First-principles data

rev-vdW-DF2 predicts that SiF surface species on a NiSi2(111) slab with silicon termination (remark: this method missed its lab check) has a formation energy relative to HF(g), SiH4(g) and H2(g) of -1.03 eV.
harmonic transition-state theory on rev-vdW-DF2 predicts that the surface reaction CH3C(O)2CHC(CH3)O(ads) → acac(ads) + O(ads) on Ir(211) (acac: acetylacetonate) (remark: this method missed its lab check on barriers) has a lg(k_fwd/s⁻¹) at 200 °C of 10.6, a lg(k_fwd/s⁻¹) at 300 °C of 11.1, a lg(k_fwd/s⁻¹) at 400 °C of 11.4 and a log10 of the site-normalized backward rate constant in s⁻¹ at unit coverages, 300 °C of -0.7.
r2SCAN-D4/SMD//B3LYP-D4 with no outer waters gives the reaction [Hf(OH)2(H2O)6]²⁺ + C2H8O7P2 ⇌ [Hf(C2H6O7P2)(H2O)6]²⁺ + 2 H2O in aqueous solution (ligand, in any protonation state: 1-hydroxyethane-1,1-diphosphonate) (remark: not checked against measurements, and ωB97M-V/SMD's mean absolute error on binding constants is 8.1 log units) a logarithm of the equilibrium constant (log_10 K) at 25 °C of 16.6.
vdW-DF2 gives ZnEt2 adsorbed on bare β-Mo2N(001) (intact molecule, surface coverage 0.69 nm^-2) (remark: the same calculation in r2SCAN+rVV10 missed its lab check; the surface is metastable, as it has a lower form; at best metastable, as a reacted form is lower in r2SCAN+rVV10) an electronic adsorption energy ΔE_ads, exothermic negative of -1.19 eV.
ωB97M-V//ωB97X-D3(BJ) predicts that TaO2Cl⁺ → TaO2⁺ + Cl (gas phase) (remark: not checked against measurements) has a reaction energy for dissociation at 0 K of 2.76 eV.
PBEsol ΔSCF on r2SCAN+rVV10 geometries gives an F atom (bonded to Si of the surface; one of 2 alike) of reacted octafluorocyclobutane (split into C4F6 (with no bond to the surface) and 2 × F (on Si)) on clean NiSi(010) (Pnma setting, b the shortest axis) (0.89 nm⁻² coverage) (remark: its lab check passed, but had no case like this; the thin slab distorts; the surface is metastable, as it has a lower form; other products may be lower) a F 1s BE (vs. EF, one-point calibration to experiment) of 685.03 eV.
PBEsol gives amorphous Ru65P35 (melt-quenched) (remark: a learned potential made the glass) a N(EF) of 0.71 states/(eV atom).
optB86b-vdW on r2SCAN geometries gives Si diffusion via vacancies in Mo [#229] (substituting for Mo, as a complex with a vacant Mo site) (remark: not checked against measurements) a migration barrier in all three dimensions of 1.19 eV, a highest saddle-point energy for solute jumps, relative to the most stable solute–vacancy pair of 0.47 eV and an Eb(solute–vacancy), with Eb > 0 for attraction of 0.09 eV.
transition-state theory on r2SCAN+rVV10 gives butanal adsorbed on bare Co(0001) surface (lateral cell area: 0.84 nm²) an Ea(molecular desorption, 250 °C) in the Arrhenius rate law of 1.26 eV, a log10(ν_des / s⁻¹) for desorption of the intact molecule at 250 °C of 18.0, a log10 of the rate coefficient for molecular desorption in s⁻¹ at 150 °C of 3.0, a log10 of the rate coefficient for molecular desorption in s⁻¹ at 250 °C of 5.9, a log10 of the rate coefficient for molecular desorption in s⁻¹ at 350 °C of 7.8 and a log10 of the rate coefficient for molecular desorption in s⁻¹ at 450 °C of 9.2.
In the lab, Ru (hexagonal close packed, P63/mmc) shows a work function of 4.71 eV. LDA on rescaled PBEsol geometries gives the (30-31) surface of Ru [P63/mmc] (unreconstructed, terrace ending in a close pair of planes, vicinal to (10-10), second lowest-energy edge termination in PBEsol, whose least coordinated atom is Ru with 6 neighbours) (remark: not checked against measurements) a work function φ of 4.83 eV.
r2SCAN+rVV10 predicts that a surface Hf atom (bonded to 6 O, and to I of the adsorbate; 1.8 Å below the adsorbate-free surface's top heavy atom; one of 3 alike) beside reacted HfI4 (split into HfI3 (on Hf and O) and I (on Hf)) on hydroxylated monoclinic HfO2(-111), with 2.3 terminal OH and 2.3 bridging OH per nm² (coverage 0.76 per nm²) (remark: other products may be lower) has a minimum bond distance r_min(Hf–O) of 2.03 angstrom, a longest Hf-O bond distance of 2.41 angstrom and a r(Hf_surf–I_ads) of 3.21 angstrom.
r2SCAN ΔSCF on r2SCAN+rVV10 geometries predicts that a Mo atom (in F6Mo; bonded to 6 F, and to N and Ta of the surface) of reacted MoF6 (split into F5Mo (on N and Ta) and F (on Ta)) on clean, distorted cubic TaN(100) surface (0.65 nm⁻² coverage) (remark: its lab check passed, but had no case like this; the thin slab distorts; the surface is metastable, as it has a lower form; the slab is probably too thin, so it may be 0.4 eV off; its calibration, in a metal, may not carry over; other products may be lower; less sure for a transition metal in a compound) has a Mo 3d5/2 BE (vs. EF, one-point calibration to experiment) of 229.78 eV.